{"formula": "reaction Ru(acac)2(CO)2* → Ru(acac)2(CO)* + CO* on Ru(0001) precovered with 5.0 H per nm²", "case": "1.59 nm² cell, acac: acetylacetonate", "xc": "rev-vdW-DF2", "remark": "this method missed its lab check on clean surfaces' barriers; the search may have missed a lower arrangement of the layer", "transition-state energy relative to the adsorbed reactant [eV]": 0.08, "transition-state destabilisation relative to the clean surface, both energies referenced to the gas (positive = less stable) [eV]": 0.17}
{"formula": "bond scission of adsorbed HCHO that gives HCO* and H* on molybdenum (111)", "xc": "rev-vdW-DF2", "remark": "this method missed its lab check", "transition-state energy relative to the adsorbed reactant [eV]": 0.55, "apparent activation barrier, referenced to the gas-phase reactant [eV]": -1.65}